At the RPBE-D3//r²SCAN+rVV10 level, AlCl3 on clean InP(110) (non-dissociative adsorption, θ = 0.68 nm⁻²) (remark: the same calculation in r2SCAN+rVV10 missed its lab check) shows an adsorption energy E_ads, with ½ E(Al2Cl6) as the adsorbate reference of -1.46 eV. At the HSE06-D3(BJ) on r²SCAN+rVV10 geometries level, one N2 molecule on free-standing monolayer 1H-MoS2 with one Mo vacancy (remark: r2SCAN+rVV10 missed its lab check on the few such cases measured) shows a ΔE_ads in the physisorption well (negative when bound) of -0.142 eV.